| compound | symmetry | system | functional | remark | result |
|---|---|---|---|---|---|
| Au1 Ge1 Hf1 Si1 | No. 129 | cell parameters taken from HfCuGeSi | PBEsol | - | density of states within about 0.2 eV of the Fermi energy 0.366 states/eV per atom |
| Bi2 Lu1 Y1 | No. 123 | - | LDA | - | density of states within about 0.2 eV of the Fermi energy 0.140 states/eV per atom |
| PtPdPb4 | P4/mmm | - | PBEsol | - | density of states within about 0.2 eV of the Fermi energy 0.507 states/eV per atom |
| Ga2 Pd3 | No. 164 | - | r²SCAN | - | density of states within about 0.2 eV of the Fermi energy 0.483 states/eV per atom |
| Ag2 Li1 Pt5 | No. 139 | - | vdW-DF3-opt2 | - | density of states within about 0.2 eV of the Fermi energy 0.633 states/eV per atom |
| Sc4 Se1 Te3 | No. 65 | uniaxial strain ε = +1.2% along [100] | PBEsol | - | density of states within about 0.2 eV of the Fermi energy 0.603 states/eV per atom; energy difference ΔE with respect to the unstrained lattice 0.549 meV/atom; tension-positive uniaxial stress 0.720 GPa |
| Co2 Ni1 Sc4 Zn1 | No. 166 | uniaxial strain ε = +3% along [1-100] | r²SCAN | - | density of states within about 0.2 eV of the Fermi energy 0.670 states/eV per atom; energy difference ΔE with respect to the unstrained lattice 5.405 meV/atom; tension-positive uniaxial stress 3.646 GPa |
| Ba1 In2 Ir1 | No. 63 | pressure: 1 GPa | revTPSS | - | density of states within about 0.2 eV of the Fermi energy 0.501 states/eV per atom |
| Au1 Co2 Sn1 | No. 123 | ε_biax = +2% in the (100) plane, all other strains zero | PBEsol | - | density of states within about 0.2 eV of the Fermi energy 0.877 states/eV per atom; mean magnitude of the group velocity on the Fermi surface 1.904 10⁵ m/s; spin polarisation near the Fermi level -63.62 %; maximum spin magnetic moment on a single atom 0.699 Bohr magnetons; energy difference ΔE with respect to the unstrained lattice 13.92 meV/atom; ⟨σ_∥⟩ (tension positive) 7.422 GPa |
| Hg1 V1 | No. 11 | - | PBEsol | doubtful | density of states within about 0.2 eV of the Fermi energy 1.038 states/eV per atom |
| Pd3In | Pm-3m | - | r2SCAN-L | - | density of states within about 0.2 eV of the Fermi energy 0.795 states/eV per atom; mean magnitude of the group velocity on the Fermi surface 3.471 10⁵ m/s |
| Co2 Fe6 Mn1 Ni1 | No. 99 | - | PBEsol+SOC | - | density of states within about 0.2 eV of the Fermi energy 1.023 states/eV per atom; maximum spin magnetic moment on a single atom 2.695 Bohr magnetons; maximum absolute local orbital moment 0.067 Bohr magnetons |
| CdAl2HfO6 | P-6m2 | - | PBEsol | - | density of states within about 0.2 eV of the Fermi energy 0.095 states/eV per atom |
| LiHfPd2 | Fm-3m | on the lattice of MgHfPd2 | SCAN | - | density of states within about 0.2 eV of the Fermi energy 0.561 states/eV per atom; mean magnitude of the group velocity on the Fermi surface 6.416 10⁵ m/s |
| TaPdTe4 | Cm | -1% biaxial strain in the (100) plane | rev-vdW-DF2 | - | density of states within about 0.2 eV of the Fermi energy 0.563 states/eV per atom; energy difference ΔE with respect to the unstrained lattice 1.703 meV/atom; ⟨σ_∥⟩ (tension positive) -1.022 GPa |
| Ce2 Mn1 Ru1 Si2 | No. 115 | - | PBEsol | - | density of states within about 0.2 eV of the Fermi energy 1.639 states/eV per atom |
| Ag1 O6 Sr2 W1 | No. 12 | uniaxial ε_[001] = +3.6%, ε_⊥ = 0 | PBEsol | - | density of states within about 0.2 eV of the Fermi energy 0.336 states/eV per atom; energy difference ΔE with respect to the unstrained lattice 11.26 meV/atom; tension-positive uniaxial stress 7.277 GPa |
| Co5 Ir1 Mo2 | No. 38 | shear strain of +1.5% between the [010] and [100] directions | SCAN | - | density of states within about 0.2 eV of the Fermi energy 0.546 states/eV per atom; spin polarisation near the Fermi level 18.68 %; maximum spin magnetic moment on a single atom 1.170 Bohr magnetons |
| Ag2 Cd1 Mg3 | No. 123 | - | r²SCAN | doubtful: the k-mesh, or the interpolation on it, may be too coarse | density of states within about 0.2 eV of the Fermi energy 0.262 states/eV per atom |
| Ba2 Co1 O6 Ru1 | No. 225 | - | r²SCAN | - | density of states within about 0.2 eV of the Fermi energy 0.502 states/eV per atom; spin polarisation near the Fermi level -25.90 %; maximum spin magnetic moment on a single atom 2.963 Bohr magnetons |
| Pd5Cd | C2/m | - | rMS-RPBEl | - | density of states within about 0.2 eV of the Fermi energy 1.344 states/eV per atom |
| NiCuAl4 | P3m1 | -3% biaxial strain in the (10-10) plane | PBEsol | - | density of states within about 0.2 eV of the Fermi energy 0.339 states/eV per atom; ⟨σ_∥⟩ (tension positive) -6.590 GPa |
| Ge4 Ti1 V2 Zr3 | No. 38 | - | rev-vdW-DF2 | - | density of states within about 0.2 eV of the Fermi energy 0.629 states/eV per atom |
| Fe4CoSn2 | R-3m | at 6 GPa | PBEsol | - | density of states within about 0.2 eV of the Fermi energy 0.625 states/eV per atom; spin polarisation near the Fermi level -4.67 %; maximum spin magnetic moment on a single atom 2.360 Bohr magnetons |
| TiNbPd8 | P4/m | at 6 GPa | HISS | - | density of states within about 0.2 eV of the Fermi energy 0.582 states/eV per atom |
| Cd3 Ga5 Mg1 | No. 42 | shear strain of +1.2% between the [100] and [001] directions | vdW-DF-cx | - | density of states within about 0.2 eV of the Fermi energy 0.362 states/eV per atom |
| IrMoO5 | Amm2 | at 4 GPa | PBEsol | - | density of states within about 0.2 eV of the Fermi energy 0.256 states/eV per atom |
| Co2IrNi | P4/mmm | - | r²SCAN | - | density of states within about 0.2 eV of the Fermi energy 0.740 states/eV per atom; mean magnitude of the group velocity on the Fermi surface 3.717 10⁵ m/s; spin polarisation near the Fermi level -43.42 %; maximum spin magnetic moment on a single atom 2.125 Bohr magnetons |
| Hf4 Ru3 Zn1 | No. 123 | pressure: 6 GPa | r²SCAN | - | density of states within about 0.2 eV of the Fermi energy 0.215 states/eV per atom |
| O1 Pd1 S2 Sr1 | No. 63 | cell parameters taken from SrNiS2O | r2SCAN+rVV10 | - | density of states within about 0.2 eV of the Fermi energy 0.378 states/eV per atom |
| La3 Si2 | No. 127 | - | PBEsol+SOC | - | density of states within about 0.2 eV of the Fermi energy 1.129 states/eV per atom |
| Co4 Cu1 Ta1 | No. 216 | - | LDA | - | density of states within about 0.2 eV of the Fermi energy 1.363 states/eV per atom; spin polarisation near the Fermi level -52.60 %; maximum spin magnetic moment on a single atom 0.736 Bohr magnetons |